First-principles data

- Ga4As2S3 (Cmc21): r2SCAN+rVV10 density 4.31 g/cm³, energy above competing phases 22 meV/atom, cohesive energy 3.68 eV/atom